{"formula": "interstitial Rh in amorphous GeSe", "case": "charge: 0, configurational average over supercells", "xc": "r2SCAN", "remark": "not checked against measurements; a learned potential made the glass; charge or spin leaves the guest in some cells", "diffusion barrier for 10 Å of travel starting at the global-minimum site [eV]": 2.01}
{"formula": "atomic Ni incorporated interstitially in silicon-rich a-SiN:H ([H] = 13 at.%)", "case": "charge: 0, configurational average over supercells", "xc": "PBEsol on r2SCAN geometries", "remark": "not checked against measurements; the glass is a bond-switching model", "diffusion barrier for 10 Å of travel starting at the global-minimum site [eV]": 2.18}
{"formula": "interstitial Sn in amorphous ZrO2", "case": "charge: +4, configurational average over supercells", "xc": "r2SCAN", "remark": "not checked against measurements; a learned potential made the glass; a saddle is unconfirmed; a lower path may be missing", "diffusion barrier for 10 Å of travel starting at the global-minimum site [eV]": 4.64}
{"formula": "interstitial Ir in amorphous Sc2O3", "case": "charge: 0, configurational average over supercells", "xc": "DD-PBE0 on r2SCAN geometries", "remark": "not checked against measurements; a learned potential made the glass", "diffusion barrier for 10 Å of travel starting at the global-minimum site [eV]": 2.23}
{"formula": "Ag_i in a-SiCN:H ([H] = 21 at.%)", "case": "charge: 0, configurational average over supercells", "xc": "r2SCAN+rVV10 on r2SCAN geometries", "remark": "not checked against measurements; the glass is a bond-switching model; charge or spin leaves the guest in some cells; the guest binds to a flaw of the glass in some cells; a lower path may be missing", "diffusion barrier for 10 Å of travel starting at the global-minimum site [eV]": 2.17}
{"formula": "an extra Ir atom in amorphous SnO2", "case": "charge -1, mean over cells", "xc": "HSE06 on r2SCAN geometries", "remark": "not checked against measurements; a learned potential made the glass; charge or spin leaves the guest in some cells; an electronic state is unsure; a saddle is unconfirmed; a lower path may be missing", "diffusion barrier for 10 Å of travel starting at the global-minimum site [eV]": 3.90}
{"formula": "interstitial Ta in amorphous SiO2", "case": "charge: 0, configurational average over supercells", "xc": "PBEsol on r2SCAN geometries", "remark": "not checked against measurements; a learned potential made the glass; a lower path may be missing", "diffusion barrier for 10 Å of travel starting at the global-minimum site [eV]": 3.52}
{"formula": "interstitial Ba in amorphous Si2N2O", "case": "charge: 0, configurational average over supercells", "xc": "PBEsol on r2SCAN geometries", "remark": "not checked against measurements; a learned potential made the glass; the guest binds to a flaw of the glass in some cells; a lower path may be missing", "diffusion barrier for 10 Å of travel starting at the global-minimum site [eV]": 5.25}
{"formula": "interstitial Ag in amorphous Ta2O5", "case": "charge: +1, configurational average over supercells", "xc": "r2SCAN+rVV10 on r2SCAN geometries", "remark": "not checked against measurements; a learned potential made the glass; a lower path may be missing", "diffusion barrier for 10 Å of travel starting at the global-minimum site [eV]": 1.42}
{"formula": "interstitial Ru in amorphous La2O3", "case": "charge: +2, configurational average over supercells", "xc": "PBEsol on r2SCAN geometries", "remark": "not checked against measurements; a learned potential made the glass; a lower path may be missing; may be too low, as a lower state was found; a saddle is unconfirmed; the glass settles at the lowest site, which raises the barrier", "diffusion barrier for 10 Å of travel starting at the global-minimum site [eV]": 4.06}
{"formula": "Ag interstitial in hydrogenated amorphous silicon nitride (a-SiN:H, 20 at.% H)", "case": "charge: 0, configurational average over supercells", "xc": "HSE06 on r2SCAN geometries", "remark": "not checked against measurements; the glass is a bond-switching model; charge or spin leaves the guest in some cells; the glass settles at the lowest site, which raises the barrier", "diffusion barrier for 10 Å of travel starting at the global-minimum site [eV]": 1.79}